Simulation summary

gas-phase reaction Mo((CH3)3CN)2Cl2 → Mo(CH3C(CH3)N)((CH3)3CN)Cl2 + CH3
functional: a collision-limit estimate on ωB97M(2)//PBE0-D3(BJ) with Lindemann falloff
remark: not checked against measurements
log10 of an upper bound on the rate constant in s⁻¹ at 300 °C, in 100 Pa of N2: -5.6